DFT results

RbAgI2 (I-4m2), (100) surface, 9.0 Å film by HSE -> electron affinity 2.54 eV
SbSeCl (P63mc), sheet, 3 layers by DFT-LDA -> cleavage energy 0.23 J/m²
Au3InNi3Sn5 (P3m1), neutral vacancy on the gold sublattice (site 1 of 3), 36-atom cell, from the pure elements by AM05 (remark: doubtful: it includes the strain energy of another functional's geometry) -> defect formation enthalpy ΔHf 1.22 eV
GeSi2 (I41/amd), (001) surface, 12.4 Å film, hydrogen-capped by HSE12s -> theoretical lowest direct band-gap energy E_dir 1.547 eV
Ti4Ru (R-3m), (11-20) surface, 4.4 Å film by GGA-PBEsol -> E_surf 2.16 J/m²
Co2GeNSr (Cmcm) by HSE (remark: doubtful: it includes the strain energy of another functional's geometry) -> ΔHf -0.07 eV atom⁻¹
GaIn2N3(10-10) surface (P-3m1), 11.1 Å film by PBEsol+D3(BJ) (remark: doubtful: it includes the strain energy of another functional's geometry) -> E_surf 2.79 J/m²
Cd2Mg5Te8Zn (Amm2) by HSE -> theoretical electronic band gap 2.48 eV
EuCrO4 (I41/amd), (110) surface, 5.2 Å film by HISS -> maximum site-projected spin moment 6.706 μB
CdMgTe3Zn(100) surface (Imm2), 8.9 Å film by HSEsol+SOC -> theoretical electronic band gap 2.35 eV
Cu2MgZn4(0001) surface (R-3m), 12.4 Å film by r2SCAN+rVV10 -> density of states N(E) averaged over approximately EF ± 0.2 eV 0.285 states/eV per atom
Ag12Ga3Sn (P4/mmm), neutral Ag-on-Ga antisite (site 1 of 2), 32-atom cell, from the pure elements by BEEF-vdW (remark: doubtful: it includes the strain energy of another functional's geometry) -> defect formation enthalpy ΔHf -0.14 eV